At the DFT-PBEsol level, orthorhombic Zn3SSeTe (100) [Imm2, orthorhombic] (thickness t = 8.1 Å) shows a surface energy of 0.36 J/m2.
According to DFT-PBEsol, orthorhombic LaNi2Zn5 (010) [Immm, orthorhombic] (thickness t = 10.8 Å) has a surface energy of 1.30 J/m2.
According to DFT (r2SCAN), trigonal ScBN2 (11-20) [P3m1, trigonal] (thickness t = 9.1 Å) has a surface energy of -2.05 J/m2.
According to DFT (r2SCAN), tetragonal CsNaTe (100) [P4/nmm, tetragonal] (thickness t = 5.2 Å) has a surface energy of 0.24 J/m2.